Simulation summary

Ca6Ag3Zn [P21/m]; DFT-r2SCAN; intraband plasma frequency 2.58 eV; root-mean-square Fermi velocity 3.42 ×10⁵ m/s; ρλ 28.1 ×10⁻¹⁶ Ω m²; smallest intraband plasma frequency 2.33 eV; Drude plasma energy (maximum over directions) 2.82 eV; electrical resistivity times electron mean free path (ρ·λ) for transport along the best axis 23.8 ×10⁻¹⁶ Ω m²